Computed values

We ran DFT-PBE on trigonal AgGaO2 in P3m1, trigonal and found that its lattice constant a is 3.202 Å, its lattice constant c is 6.289 Å, its density is 6.231 g/cm³ and its mean distance to the nearest neighbour is 1.960 Å.

When tetragonal CdHgSe2 in P-4m2, tetragonal (cell parameters taken from ZnHgSe2) is calculated with DFT (LDA), the lowest optical phonon at the zone centre (negative if imaginary) is -29.75 cm⁻¹.

When LaHg2 in P6/mmm (-1% biaxial strain in the (0001) plane) is calculated with PET-OMat-S (machine-learned potential), the energy relative to the unstrained cell is 1.429 meV/atom and the mean in-plane stress, positive in tension is -0.867 GPa.

When InScNP in P3m1 (on the lattice of InScNAs) is calculated with DFT-PBE, the lowest optical phonon at the zone centre (negative if imaginary) is 93.54 cm⁻¹.

We ran rev-vdW-DF2 on trigonal SeTe3W2 in P3m1, trigonal (at 4 GPa) and found that its volume is 23 Å³ per atom.

When trigonal S4Se4Sn3Zr in P-3m1, trigonal is calculated with PET-OMAD-S+D3(BJ) (machine-learned potential), the elastic constant C44 is 15.63 GPa and the Poisson's ratio (Hill average) is 0.260.

When B4N3P in Cm is calculated with DFT-r2SCAN, the energy of formation is -0.6 eV per atom.

When trigonal AlCu2GaO4 in P-3m1, trigonal (-0.8% equibiaxial strain in (10-10)) is calculated with SevenNet-l3i5 (machine-learned potential), the energy relative to the unstrained cell is 1.791 meV/atom and the mean in-plane stress, positive in tension is -3.372 GPa.